Calculated properties

MnFePdNi5 [#123], +1.6% biaxial strain in the (100) plane, other dimensions held by MACE-MPA-0 (machine-learned potential) => E_strain 7.359 meV/atom, mean biaxial stress (tension positive) 5.889 GPa
Mg3CdN2I2 [#35], +1.6% uniaxial strain along [010] by PBEsol => E_strain 1.771 meV/atom, uniaxial stress (+ tensile, − compressive) 1.620 GPa
SnGeSe2 [#166], +1% biaxial strain in the (0001) plane by r²SCAN => E_strain 1.412 meV/atom, mean biaxial stress (tension positive) 0.909 GPa
Ag3Cu2Cl5 [#12], -3% biaxial strain in the (010) plane, other dimensions held by SevenNet-l3i5 (machine-learned potential) => E_strain 4.777 meV/atom, mean biaxial stress (tension positive) -1.207 GPa
LiLaPbP2 [#47], +1.5% uniaxial strain along [100], other dimensions held by PET-MAD-S 1.6 (machine-learned potential) => E_strain 1.699 meV/atom, uniaxial stress (+ tensile, − compressive) 1.606 GPa
Sr2HfFeO6 [#225], +1.6% biaxial strain in the (001) plane by PBEsol (remark: doubtful) => E_strain 7.113 meV/atom, mean biaxial stress (tension positive) 5.977 GPa
InAlAsP [#25], -2% uniaxial strain along [100] by PBE => E_strain 3.026 meV/atom, uniaxial stress (+ tensile, − compressive) -1.958 GPa
Mg3ZnO4 [#221], +1.5% shear strain between [001] and [110] by SevenNet-0 (machine-learned potential) => E_strain 0.657 meV/atom, shear stress 1.436 GPa